Computed values

According to r2SCAN+rVV10, a substrate-free Hf$_{0.5}$Zr$_{0.5}$O$_2$ film 6 cation layers thick, cut parallel to the (101) plane of the tetragonal P42/nmc crystal (indexed on a 3.6 × 3.6 × 5.2 Å cell, Hf and Zr in alternate planes, 1×2 cell, bare, doped with 2 La for Hf and 1 O vacancy per 90 Å² cell, dopants in the middle layers) (remark: not checked against measurements; the doped film is only metastable) has a solution energy E$_{sol}$ of La from hexagonal La$_2$O$_3$, with release of monoclinic HfO$_2$ of 0.185 eV per La.